First-principles data

Crystal  Symmetry  Case  Method  Remark  Result
Gd₂Ge₂O₇  C2/m  (110) facet, 16.6 Å film  HSEsol  -  highest spin magnetic moment among all atomic sites 6.927 μ_B
HfTi₂VSe₈  P2/m  two-dimensional (2D) nanosheet, 1 layer  HISS  -  highest spin magnetic moment among all atomic sites 1.874 μ_B
Sr2CuP2O8  C2/m  -  PBEsol+SOC  not the ground state  highest spin magnetic moment among all atomic sites 0.602 μ_B; largest single-atom μ_orb (magnitude) 0.031 μ_B
HfRh₃B  Pm3̄m  neutral B vacancy (V_B), 35-atom cell  r²SCAN+rVV10  -  highest spin magnetic moment among all atomic sites 0.066 μ_B